First-principles data

formula; symmetry; method; remark; result
Nb6Mo3Mn; P2_1/m, no. 11; r2SCAN; -; "nearest-neighbour Nb–Mo distance 2.74 angstrom; Nb–Nb nearest-neighbor distance 2.76 angstrom; nearest-neighbour Nb–Mn distance 2.77 angstrom"
Sc2RuZn3; P6_3/mmc, no. 194; r2SCAN; -; "average QTAIM charge of Sc 1.49 e; average QTAIM charge of Ru -1.55 e; average QTAIM charge of Zn -0.47 e"
Y3Ag4MnS8; C2/m; r2SCAN; -; "EFG V_zz (Mn) 5.55 ×10²¹ V/m²; EFG asymmetry parameter η at the Mn site 0.09; modulus of the manganese nuclear quadrupole coupling e²Qq/h 44.3 MHz; highest nuclear quadrupole resonance frequency of manganese 13.3 MHz"
VZn3Ga3; R-3m; r2SCAN; metallic, and in good metals electrons carry most of the heat; "electronic thermal conductivity from the Wiedemann–Franz law at 300 K 48 W/(m·K); Pugh's ratio B/G 1.65; compressional wave velocity 5.23 km/s; sound velocity v_T (shear mode) 3.03 km/s; Debye sound velocity v_D 3.37 km/s; Debye temperature (Θ_D) 402 K; glass limit of κ_lat 1.0 W/(m·K)"
Sc6RuIr5; Cmmm; r2SCAN; -; "avg. Bader vol. (Sc) 9.5 Å3; avg. Bader vol. (Ru) 21.3 Å3; avg. Bader vol. (Ir) 23.9 Å3"
K2PbTh2Te6; C2/m; r2SCAN; -; non-SOC r2SCAN band gap 2.15 eV
CuInF6; C2/m; r2SCAN+rVV10; -; "hole eff. mass (b direction) 4.8 m_e; valence-band hole effective mass at an angle of 9° to a 23 m_e"
Sc3Cu; Immm, no. 71; r2SCAN; -; "ε_2^inter(0.5 eV) 70; ε_2^inter(0.75 eV) 44; ε_2^inter(1 eV) 25; ε_2^inter(1.25 eV) 17; ε_2^inter(1.5 eV) 17; ε_2^inter(2 eV) 13"